Computed values

PBEsol predicts that a SnGe7C2(100) slab [I-4m2] (3.7 Å film) has a surface energy of 0.65 J/m2.
LDA gives the (11-20) surface of BiGaTeO6 [P312] (10.4 Å film) (remark: doubtful: it includes the strain energy of another functional's geometry) a surface energy of 1.34 J/m2.
HSE06 predicts that a thin film exposing the (100) face of BaMgAu2Zn (about 9 Å thick, with Cd for the outermost Au) has a computed band gap of 0.00 eV.
DD-RSH-CAM gives CsH6AsC2Se2 [C2/c] a computed widest gap near the Fermi level of 4.884 eV and a computed gap between filled and empty levels of 4.884 eV.
HSE06 gives Na substituting for Ti in B2 TiRu [Pm-3m] (12.5% Na) a density of states within about 0.4 eV of the Fermi level of 0.316 states/eV per atom.
DSH gives Mg substituting for Ni in BaNiO3 [P63mc] (1 in 6) a net spin moment of the cell of 2 μB and a largest spin moment on one atom of 1.281 μB.
r2SCAN predicts that Ba4Zn [I4/m] has a lattice constant a of 10.99 Å, a lattice constant c of 4.214 Å, a density of 4.009 g/cm³, a mean distance to the nearest neighbour of 3.500 Å and a mean distance from Zn to its 8 nearest neighbours of 3.500 Å.
r2SCAN predicts that HfRh3Ge2 [P63/mmc] has a lattice constant a of 4.243 Å, a lattice constant c of 11.65 Å, a density of 11.56 g/cm³, a mean distance to the nearest neighbour of 2.574 Å and a shortest distance between two atoms of 2.480 Å.
HSE06 gives a B_i^{×} center in TiWB2 [Pmc21] (32-atom cell, from the pure elements) (remark: doubtful: it includes the strain energy of another functional's geometry) a formation energy of 3.81 eV.
PET-OMat-S (machine-learned potential) predicts that CrFe2Rh3 [Cmmm] has a shear modulus (Hill average) of 91.59 GPa, a Young's modulus (Hill average) of 222.6 GPa, a Poisson's ratio (Hill average) of 0.215, a longitudinal speed of sound in a polycrystal of 5.041 km/s, a transverse speed of sound in a polycrystal of 3.038 km/s and an elastic Debye temperature of 423.5 K.
WC predicts that PdCuIn2Sn4 [P2/m] has a density of states within about 0.4 eV of the Fermi level of 0.453 states/eV per atom.
rev-vdW-DF2 gives a V_Sn^{×} center (site 2 of 2) in TaSn3Se8 [P-3m1] (36-atom cell) a density of states within about 0.4 eV of the Fermi level of 0.537 states/eV per atom.
HSE06 gives an AuIn8Bi2(100) slab [C2/m] (8.5 Å film) a density of states within about 0.2 eV of the Fermi level of 0.445 states/eV per atom.
HISS predicts that AgZn2GaO4 [I-42m] has a computed band gap of 2.52 eV.
r²SCAN+rVV10 predicts that Sc substituting for Ti in Ruddlesden–Popper Sr3Ti2O7 [I4/mmm] (1 in 8) (remark: doubtful: the moment doesn't fit the electron count, so bands are partly filled on this k-mesh) has a net spin moment of the cell of 0.778 μB and a largest spin moment on one atom of 0.096 μB.
HSE06 predicts that Pb2Sn2HgS5 [Cm] has a shortest distance between two atoms of 2.363 Å.
r²SCAN+rVV10 gives a Ca_Mg center in chalcopyrite MgSnSb2 (1 in 10) (remark: doubtful: it includes the strain energy of another functional's geometry) a substitution energy of -0.41 eV.
TM gives a sheet of V2Se [P4/nmm] (2 layers) a work function of 3.99 eV.
MACE-MPA-0 (machine-learned potential) gives an In_Hg center in wurtz-stannite Cu2HgSiS4 (1 in 4) a substitution energy of -0.54 eV.
HSE06 gives a SrIr4Ga2Ge4(001) slab [I-42m] (8.9 Å film) a work function of 4.73 eV.
vdW-DF-C09 gives a FeCoPtNi(11-20) slab [R3m] (7.8 Å film) a density of states within about 0.2 eV of the Fermi level of 1.239 states/eV per atom, a spin polarisation near the Fermi level of -66.91 % and a largest spin moment on one atom of 3.032 μB.
r2SCAN gives a V_As^{×} center (7-fold site) in SrCaZn2As3 [P-1] (28-atom cell) a mean outward shift of the defect site's first shell of neighbours of -0.053 Å and a largest shift of a host atom of 0.358 Å.
PBEsol predicts that a CaNbIr2Al(100) slab [I-4m2] (6.2 Å film) has a work function of 4.01 eV.
PBEsol gives a HfZr3N2(010) slab [Amm2] (15.2 Å film) a surface energy of 2.30 J/m2.
r2SCAN predicts that an In_Sn center in Ni2SnAs [Pmmn] (1 in 8) has a substitution energy of -0.01 eV.
r2SCAN predicts that a MnIr4(110) slab [I4/m] (4.2 Å film) (remark: not the ground state) has a surface energy of 3.26 J/m2.
PBEsol predicts that Mg3RuPd2Sn3 [P-62m] (remark: doubtful) has a density of states within about 0.2 eV of the Fermi level of 0.475 states/eV per atom.
PBEsol predicts that Si substituting for C in Ti4C2PSe [P-6m2] (1 in 8) has a density of states within about 0.4 eV of the Fermi level of 0.434 states/eV per atom.
PET-MAD-S 1.6 (machine-learned potential) gives a H_i^{×} center in YRuP [P-62m] (27-atom cell, from the pure elements) a formation energy of 0.20 eV.
r2SCAN predicts that Zr2Fe8SiGe3 [Amm2] has a density of states within about 0.4 eV of the Fermi level of 0.651 states/eV per atom, a spin polarisation near the Fermi level of -28.31 % and a largest spin moment on one atom of 2.675 μB.
HISS predicts that a MgHN(110) slab [Ama2] (5.3 Å film) has a computed smallest direct gap of 3.689 eV.
SCAN0 gives BaSrTl2I6 [R3] a computed widest gap near the Fermi level of 5.259 eV and a computed gap between filled and empty levels of 5.259 eV.